When orthorhombic NiGe (Pnma) (+3.6% shear strain between [100] and [001]) is calculated with DFT (LDA), the density of states within about 0.2 eV of the Fermi level is 0.328 states/eV per atom.
When Nb2PtCo3 (R-3m) is calculated with DFT-r2SCAN (remark: doubtful: the average over energy may be far from the value at the Fermi level itself, and can even change the other way), the density of states within about 0.2 eV of the Fermi level is 1.374 states/eV per atom.
When TaAsS (Immm) is calculated with vdW-DF3-opt1, the density of states within about 0.2 eV of the Fermi level is 0.629 states/eV per atom.
When SnInCuCo3 (P3m1) is calculated with DFT-r2SCAN, the density of states within about 0.2 eV of the Fermi level is 0.551 states/eV per atom.
When Ag3Au4Pd (I4/mmm) ((001)-plane biaxial strain: +2.4%, cell clamped out of plane) is calculated with v2-sregTM, the density of states within about 0.2 eV of the Fermi level is 0.309 states/eV per atom.
When Pt2IrTi3Si3 (P3m1) is calculated with DFT-HSE06 (remark: doubtful: the average over energy may be far from the value at the Fermi level itself, and can even change the other way), the density of states within about 0.2 eV of the Fermi level is 0.365 states/eV per atom.
We ran DFT-PBEsol on FeCo3Ni4 (Immm) and found that its density of states within about 0.2 eV of the Fermi level is 1.100 states/eV per atom, its spin polarisation near the Fermi level is -67.08 % and its largest spin moment on one atom is 2.549 μB.
We ran DFT-PBEsol on Al4Ta2Sc (I4/mmm) and found that its density of states within about 0.2 eV of the Fermi level is 0.413 states/eV per atom.
We ran DFT (LDA) on Ti3Co4Pt (R-3m) and found that its density of states within about 0.2 eV of the Fermi level is 0.746 states/eV per atom.
We ran WC on PbPd7P2 (I4/mmm) (ε_biax = -2.4% in the (001) plane) (remark: doubtful) and found that its density of states within about 0.2 eV of the Fermi level is 0.410 states/eV per atom.
We ran DFT (LDA) on YZr2Al4 (I4/mmm) and found that its density of states within about 0.2 eV of the Fermi level is 0.990 states/eV per atom.
We ran OFR2 on In3Rh (Cmcm) (under 4 GPa pressure) and found that its density of states within about 0.2 eV of the Fermi level is 0.336 states/eV per atom.
When Hf5Te4 (I4/m) (ε_biax = +1% in the (001) plane) is calculated with BLYP, the density of states within about 0.2 eV of the Fermi level is 0.559 states/eV per atom.
When PtGe2 (Pnnm) is calculated with LDA+SOC, the density of states within about 0.2 eV of the Fermi level is 0.365 states/eV per atom.
When Fe3MnLa2As4 (P-4m2) is calculated with DFT-PBEsol (remark: not the ground state), the density of states within about 0.2 eV of the Fermi level is 0.973 states/eV per atom, the spin polarisation near the Fermi level is 9.64 % and the largest spin moment on one atom is 2.858 μB.
When Ge3TeSSe4 (P3m1) is calculated with DFT (LDA), the density of states within about 0.2 eV of the Fermi level is 0.420 states/eV per atom.